Calculated properties

We ran HSE on vanadium incorporated on the aluminum sublattice in wurtzite aluminium nitride (charge +1, spin 1/2, about Cs symmetry, nucleus: N with 1 V at 1.91 Å and 3 Al at 1.92 to 1.93 Å, 1.91 Å from the atom with the most spin, mean of 3 alike) (remark: sensitive to the k-mesh) and found that its isotropic ¹⁴N hfcc is -3.79 MHz, its ¹⁴N anisotropic hyperfine constant b (A∥ = a + 2b) is 1.59 MHz, its ¹⁴N nuclear quadrupole coupling constant is -0.44 MHz, its EFG asymmetry (Vxx − Vyy)/Vzz is 0.68, its net unpaired spin inside the atomic Voronoi polyhedron is 0.004 electrons and its atomic s spin population ρs (PAW sphere) is -0.001 electrons.